- Ti2IrPt (P4/mmm): DFT (r2SCAN) worst-axis ρ<sub>0λ</sub> 10.3 ×10⁻¹⁶ Ω m²
- orthorhombic Nb<sub>2</sub>MnRh<sub>3</sub> (Cmmm): DFT (r2SCAN) Nb 4d orbital occupancy per atom 4.1, centre of gravity of the occupied Nb 4d states with respect to the Fermi energy -2.96 eV, Mn 3d orbital occupancy per atom 5.5, centre of gravity of the occupied Mn 3d states with respect to the Fermi energy -2.91 eV, Rh 4d orbital occupancy per atom 8.3, centre of gravity of the occupied Rh 4d states with respect to the Fermi energy -3.14 eV